α-Al2O3(1-102) after hydroxylation, with 4.1 OH/nm² in terminal and 4.1 OH/nm² in bridging positions, C atom (bonded to 2 H, O and C) of intact adsorbed EtOH, coverage 0.82 per nm² by PBEsol ΔSCF on r2SCAN+rVV10 geometries → C 1s binding energy (referenced to the vacuum level of the adsorbate-free surface, calibrated to one measured line) 291.71 eV